With r2SCAN+rVV10, we obtain for planar-constrained hexagonal h-Al₀.₇₅Sc₀.₂₅N with 8.33% of the cations replaced by Mg and 8.33% by Ti (stress-free, one quasi-random Al28Sc12Ti4Mg4N48 cell) an effective coordination number (ECN) of Mg of 4.8, an average bond distance of Mg to its bonded neighbors of 2.108 Å, an effective coordination number (ECN) of N of 4.5 and an average bond distance of N to its bonded neighbors of 2.010 Å.